At the r2SCAN meta-GGA level, the V$_{O}$-H$_{i}$ complex in tetragonal GeO$_{2}$ (charge +1) (remark: the H fills the vacancy) shows a Ge Bader charge averaged over 2 atoms located 1.9 Å from the center of the defect of 2.46 e, a Bader charge on a single Ge atom at 2.2 Å from the defect centre of 2.50 e, a Bader charge on a single O atom at 2.4 Å from the defect centre of -1.27 e, an O Bader charge averaged over 4 atoms located 2.6 Å from the center of the defect of -1.28 e, an O Bader charge averaged over 4 atoms located 2.7 Å from the center of the defect of -1.28 e and an O Bader charge averaged over 2 atoms located 2.9 Å from the center of the defect of -1.28 e. At the HSE06 on r2SCAN+rVV10 geometries level, layered hexagonal (held flat) AlN with In on 12.5% of the cation sites and La on 12.5% of the cation sites (stress-free, one quasi-random Al36In6La6N48 cell) (remark: this method missed its lab check) shows a theoretical E$_{g}$ (counting any defect levels) of 2.61 eV.